(1 1 0) SrCa2Au surface (No. 99), 5.3 Å thick layer / r2SCAN / density of states within about 0.2 eV of the Fermi level: 0.988 states/eV per atom
(0 1 0) Mn6Ga5Al surface (No. 65), 17.1 Å thick layer / r2SCAN / density of states within about 0.2 eV of the Fermi level: 0.487 states/eV per atom / largest spin moment on one atom: 3.929 μB
PtSi, (100) film, about 8 Å thick, with Al for the outermost Si / PBEsol / density of states within about 0.2 eV of the Fermi level: 0.482 states/eV per atom
W8Cr (I4/mmm), (100) surface, 9.4 Å film / r2SCAN / density of states within about 0.2 eV of the Fermi level: 0.713 states/eV per atom
AgAl3 (P4/nmm), (110) surface, 6.1 Å film / HSE06 / density of states within about 0.2 eV of the Fermi level: 0.351 states/eV per atom
MgSc2Se (No. 166) / HSE06 / density of states within about 0.2 eV of the Fermi level: 0.595 states/eV per atom / mean Fermi velocity: 4.252 10⁵ m/s
(1 1 0) BaZn2 surface (No. 74), 4.2 Å thick layer / AM05 / density of states within about 0.2 eV of the Fermi level: 0.540 states/eV per atom
Ti4CrPd3 (No. 123) / PBEsol / density of states within about 0.2 eV of the Fermi level: 1.167 states/eV per atom / shear modulus (Hill average): 46.54 GPa / Young's modulus (Hill average): 128.1 GPa / elastic constant C11: 220.5 GPa / elastic constant C12: 129.2 GPa / elastic constant C13: 160.5 GPa
(0001) RhPt3Sb8 surface (No. 148), 11.1 Å thick layer / SOGGA / density of states within about 0.2 eV of the Fermi level: 0.468 states/eV per atom
(1 0 0) Mg2InBi surface (No. 59), 13.3 Å thick layer / LDA (remark: doubtful: the cells may differ in a second way, such as a distortion that only some of them made, so their differences needn't come from the stated change) / density of states within about 0.2 eV of the Fermi level: 0.481 states/eV per atom
(11-20) Sn2AsTe surface (No. 166), 6.3 Å thick layer / v2-sregTM / density of states within about 0.2 eV of the Fermi level: 0.391 states/eV per atom
FePd3 (R-3m), (11-20) surface, 5.4 Å film / PBEsol / density of states within about 0.2 eV of the Fermi level: 1.198 states/eV per atom / spin polarisation near the Fermi level: -27.24 % / largest spin moment on one atom: 3.188 μB
(1 0 0) VW2GeSi5 surface (No. 42), 4.5 Å thick layer / HISS / density of states within about 0.2 eV of the Fermi level: 0.367 states/eV per atom
LaPdAgSn2 (No. 129) / HISS / density of states within about 0.2 eV of the Fermi level: 0.327 states/eV per atom
(1 0 0) LaIr2In2 surface (No. 139), 8.6 Å thick layer / r2SCAN / density of states within about 0.2 eV of the Fermi level: 0.608 states/eV per atom
YZr2Ga, (110)-oriented film, thickness t ≈ 8 Å (ordered-cell indices), Ti substitution at the outermost Zr sites / PBEsol / density of states within about 0.2 eV of the Fermi level: 1.265 states/eV per atom / spin polarisation near the Fermi level: 9.72 % / largest spin moment on one atom: 0.497 μB